Simulation summary

We ran r2SCAN+rVV10 shifted to the HSE06 gap on orthorhombic AtInO (Pmmn) and found that its calculated absorption onset relative to the band gap is 0.45 eV, its threshold energy for direct absorption of 10 per micrometer is 3.25 eV, its absorption coefficient at 589 nm from direct transitions is 3.6 per μm and its ideal PCE at 0.5 μm absorber thickness (direct transitions only) is 19.6 %.

When orthorhombic AgF8Li2Tc (Cmmm) is calculated with r2SCAN shifted to the HSE06 gap, the calculated absorption onset relative to the band gap is 0.03 eV, the threshold energy for direct absorption of 10 per micrometer is 2.56 eV, the absorption coefficient at 589 nm from direct transitions is 0.00 per μm and the ideal PCE at 0.5 μm absorber thickness (direct transitions only) is 15.2 %.

When orthorhombic HfSe5Y2 (Pnma) is calculated with r2SCAN shifted to the HSE06 gap, the calculated absorption onset relative to the band gap is 0.42 eV, the threshold energy for direct absorption of 10 per micrometer is 2.76 eV, the absorption coefficient at 589 nm from direct transitions is 1.3 per μm and the ideal PCE at 0.5 μm absorber thickness (direct transitions only) is 18.7 %.

We ran r2SCAN shifted to the HSE06 gap on monoclinic N3NbSr2 (C2/c) and found that its calculated absorption onset relative to the band gap is 0.44 eV, its threshold energy for direct absorption of 10 per micrometer is 2.96 eV, its absorption coefficient at 589 nm from direct transitions is 0.00 per μm and its ideal PCE at 0.5 μm absorber thickness (direct transitions only) is 11.0 %.

We ran r2SCAN+rVV10 shifted to the HSE06 gap on Ba2MgSb2 (Ibam) and found that its calculated absorption onset relative to the band gap is 0.08 eV, its threshold energy for direct absorption of 10 per micrometer is 2.00 eV, its absorption coefficient at 589 nm from direct transitions is 11 per μm and its ideal PCE at 0.5 μm absorber thickness (direct transitions only) is 30.0 %.

We ran r2SCAN shifted to the HSE06 gap on Ba3RhO6 (C2/m) and found that its calculated absorption onset relative to the band gap is 0.32 eV, its threshold energy for direct absorption of 10 per micrometer is 1.88 eV, its absorption coefficient at 589 nm from direct transitions is 34 per μm and its ideal PCE at 0.5 μm absorber thickness (direct transitions only) is 22.7 %.

We ran r2SCAN shifted to the HSE06 gap+SOC on Li2PbSiSeS3 (Cm) and found that its calculated absorption onset relative to the band gap is 0.10 eV, its threshold energy for direct absorption of 10 per micrometer is 2.55 eV, its absorption coefficient at 589 nm from direct transitions is 3.8 per μm and its ideal PCE at 0.5 μm absorber thickness (direct transitions only) is 20.6 %.

When orthorhombic AsClHg2 (Pmma) is calculated with r2SCAN+rVV10 shifted to the HSE06 gap, the calculated absorption onset relative to the band gap is 0.39 eV, the threshold energy for direct absorption of 10 per micrometer is 2.06 eV and the ideal PCE at 0.5 μm absorber thickness (direct transitions only) is 21.9 %.

When orthorhombic Ag2HfS3 (Cmce) is calculated with r2SCAN shifted to the HSE06 gap, the calculated absorption onset relative to the band gap is 0.36 eV, the threshold energy for direct absorption of 10 per micrometer is 2.58 eV, the absorption coefficient at 589 nm from direct transitions is 0.00 per μm and the ideal PCE at 0.5 μm absorber thickness (direct transitions only) is 13.2 %.

We ran r2SCAN shifted to the HSE06 gap on BaCuScSe3 (Cmcm) and found that its calculated absorption onset relative to the band gap is 0.70 eV, its threshold energy for direct absorption of 10 per micrometer is 2.86 eV, its absorption coefficient at 589 nm from direct transitions is 0.82 per μm and its ideal PCE at 0.5 μm absorber thickness (direct transitions only) is 16.0 %.

When triclinic AuO6V2 (P-1) is calculated with r2SCAN+U shifted to the HSE06 gap, the calculated absorption onset relative to the band gap is 0.08 eV, the threshold energy for direct absorption of 10 per micrometer is 1.67 eV, the absorption coefficient at 589 nm from direct transitions is 0.00 per μm and the ideal PCE at 0.5 μm absorber thickness (direct transitions only) is 20.3 %.

When monoclinic rubidium copper trichloride (C2/c) is calculated with r2SCAN+rVV10 shifted to the HSE06 gap, the calculated absorption onset relative to the band gap is 0.04 eV, the threshold energy for direct absorption of 10 per micrometer is 3.00 eV, the absorption coefficient at 589 nm from direct transitions is 0.00 per μm and the ideal PCE at 0.5 μm absorber thickness (direct transitions only) is 8.2 %.

When K2NdAcTe4 (P2/m) is calculated with r2SCAN+rVV10 shifted to the HSE06 gap (remark: 4f levels left out), the calculated absorption onset relative to the band gap is 0.52 eV, the threshold energy for direct absorption of 10 per micrometer is 2.85 eV, the absorption coefficient at 589 nm from direct transitions is 0.00 per μm and the ideal PCE at 0.5 μm absorber thickness (direct transitions only) is 8.9 %.

When rhombohedral tellurium (R-3) is calculated with r2SCAN+rVV10 shifted to the HSE06 gap, the calculated absorption onset relative to the band gap is 0.14 eV, the threshold energy for direct absorption of 10 per micrometer is 1.15 eV, the absorption coefficient at 589 nm from direct transitions is 99 per μm and the ideal PCE at 0.5 μm absorber thickness (direct transitions only) is 25.9 %.

We ran r2SCAN+rVV10 shifted to the HSE06 gap on tetragonal HgRb2Se4Sn (I-42m) and found that its calculated absorption onset relative to the band gap is 0.04 eV, its threshold energy for direct absorption of 10 per micrometer is 2.95 eV, its absorption coefficient at 589 nm from direct transitions is 0.00 per μm and its ideal PCE at 0.5 μm absorber thickness (direct transitions only) is 12.3 %.

When tetragonal Cs2I5PaS (I4mm) is calculated with r2SCAN shifted to the HSE06 gap+SOC, the calculated absorption onset relative to the band gap is 0.14 eV, the threshold energy for direct absorption of 10 per micrometer is 3.47 eV, the absorption coefficient at 589 nm from direct transitions is 0.00 per μm and the ideal PCE at 0.5 μm absorber thickness (direct transitions only) is 7.8 %.